First-principles data

revTPSS gives monoclinic ordered Mg₀.₇₅Zn₁.₂₅HfO₄ (P2) a formation energy of -2.54 eV per atom. r²SCAN gives columbite-type SnO₂ a formation energy of -1.85 eV per atom. Experimentally, SnO2 (tetragonal, P42/mnm) has a formation enthalpy of -580.7 kJ/mol (298 K). r²SCAN predicts that CoBeP (Pnma) has a formation energy of -0.41 eV per atom. PBEsol predicts that tetragonal TiSiS (P4/nmm) has a formation energy of -1.10 eV per atom. r²SCAN gives cubic Lu₃GdO₆ (Ia3̄) a formation energy of -3.82 eV per atom. r2SCANh predicts that monoclinic Ag₃SBr (Cm) (without spin polarization) has a formation energy of -0.29 eV per atom. r²SCAN predicts that ThCoH2 (P63/mmc) has a formation energy of -0.24 eV per atom. r2SCAN+rVV10 gives orthorhombic GeOsSe (Pca2₁) a formation energy of 0.13 eV per atom.